Calculated properties

* ordered InGaS0.5Te2.5 (space group Cm, #8), neutral gallium self-interstitial (Ga_{i}), supercell of 30 atoms: DFT (r2SCAN) calculated E_gap (HOMO-LUMO) 0.000 eV
* InMoO4 (space group Cmmm, #65), (010) surface, 6.8-Å-thick slab: HISS maximum site-projected spin moment 0.634 μB
* ordered Ba0.5Sr1.5SnO4 (space group Cm, #8): DFT (PBEsol) ΔE_mix vs. Cmce Sr2SnO4 and Cmce Ba2SnO4 9.371 meV atom⁻¹
* InIr2U2 (space group P4/mbm, #127), (100) surface, 7.6-Å-thick slab: DFT (PBEsol) average nearest-neighbor distance ⟨dNN⟩ 2.743 Å, vertical distance between the film's topmost and bottommost nuclei 6.037 Å, closest atom–atom distance 2.686 Å
* GaNiAg2F8 (space group Cmmm, #65), (010) surface, 11.1-Å-thick slab: r2SCAN+rVV10 net spin moment 0.08 Bohr magnetons per atom
* ZrTiPd (space group I4mm), (100) surface, 7.9 Å film: MACE-MPA-0 (machine-learned potential) γ_surf 1.82 J m⁻²
* Cr2Ag2SiS6 (space group C2/m, #12), sulfur-site phosphorus (P_{S}) (3-fold site), 1/18 substitution: PBEsol+DMFT (remark: not the ground state) max. long-lived d moment (PM state) 3.145 μB, largest instantaneous d-shell moment m_inst 3.362 μB
* ordered In0.25Al0.75As0.875Sb0.125 (space group P3m1, #156): DFT (r2SCAN) unit-cell parameter a 4.111 Å, cell length c 27.26 Å
* H2Cd2SO6 (space group C2/c, #15), cadmium-site gallium (Ga_{Cd}), 1/8 substitution: DFT (PBEsol) energy of substitution 0.59 eV
* Fr2PoCl4Br2 (space group I4/mmm, #139), (100) surface, 7.7-Å-thick slab: hybrid DFT (HSE06) ionization energy 7.41 eV
* CeRu4Sn6 (space group I-42m), (001) surface, 4.9 Å film: DFT (PBEsol) γ_surf 1.58 J m⁻²
* PtCuCaO4 (space group Imma, #74), neutral vacant copper site (Va_{Cu}), supercell of 28 atoms: hybrid DFT (HSE06) (remark: doubtful) calculated largest energy gap near the Fermi level 0.923 eV